DFT results

## interstitial O near the interface of amorphous Al2O3 on amorphous InGa3Zn2O8, 0.9 Å into the amorphous InGa3Zn2O8 from interface 2, bonded to 1 Al + 1 Ga + 1 O at charge +2, bonded to 1 Ga + 1 In + 1 Zn at charge -2
HISS results
remark: one site in one model; a metastable level in HSE06; the same calculation in HSE06 missed its lab check
transition level above valence band of amorphous InGa3Zn2O8 (+2/+1): 1.49 eV
transition level above valence band of amorphous InGa3Zn2O8 (+1/0): 1.06 eV

## missing O atom with N added, near the boundary of amorphous HfO2 on amorphous InGa3Zn2O8, 0.2 Å into the amorphous HfO2 from interface 1
r2SCAN meta-GGA results
remark: one site in one model; the glass itself may hold the carrier; the passivant doesn't stay bonded at the defect; includes a wider rearrangement of the stack; the same calculation in HSE06 missed its lab check
transition level above valence band of amorphous InGa3Zn2O8 (+4/+3): 1.08 eV